| formula | symmetry | case | method | largest lasting magnetic moment of any d shell in the paramagnetic regime [μB] | highest instantaneous on-site magnetic moment of the d electrons [μB] |
|---|---|---|---|---|---|
| Al2Fe3V3 | R3m, #160 | Va_Fe^0 (site 3 of 3), cell size N_atoms = 32 | PBEsol+DMFT | 1.551 | 2.333 |
| MnCr2Se4 | Fd-3m | - | PBEsol+DMFT | 4.742 | 4.771 |
| HfTiI6 | P-31m | neutral I vacancy, 24-atom cell | PBEsol+DMFT | 1.756 | 2.016 |
| Al2FeSc | P4/mmm, #123 | (110) slab, 6.2 Å thick layer | PBEsol+DMFT | 1.774 | 2.240 |